Computed values

## orthorhombic Ag1 Pd2 Y5 (Fmmm, no. 69), neutral missing palladium atom, 32-atom supercell
DFT-HSE06 results
density of states within about 0.4 eV of the Fermi level: 0.871 states/eV per atom

## Ti2TaGe (P4/mmm), Pb substituting for Ge, 1 in 8
DFT-PBEsol results
substitution energy: 1.68 eV

## orthorhombic Fe1 Zr3(100) (Cmcm, no. 63), 6.5 Å slab
DFT-PBEsol results
density of states within about 0.2 eV of the Fermi level: 1.164 states/eV per atom

## Ca2MgAu (P4/mmm)
DFT-r2SCAN results
mean Fermi velocity: 5.283 10⁵ m/s

## orthorhombic Al2 Co2 Lu1 Ni2 Y1 Zr2 (Pmm2, no. 25)
BEEF-vdW results
density of states within about 0.4 eV of the Fermi level: 0.934 states/eV per atom

## trigonal Cs1 Mo2 O8 V1 (P-3, no. 147), substitutional tungsten on the molybdenum site, 1/6 substitution
r2SCAN0 results
net spin moment of the cell: 6 μB
largest spin moment on one atom: 1.822 μB

## orthorhombic Cd2 Se1 Te2 Zn1(010) (Cmc2_1, no. 36), 7.6 Å slab
sX-LDA results
electron affinity: 4.03 eV

## triclinic S5 Se3 (P1, no. 1)
PBEsol+D3 results
remark: doubtful: it includes the strain energy of another functional's geometry
energy of mixing from Se and S in the C2/c structure: 34.08 meV/atom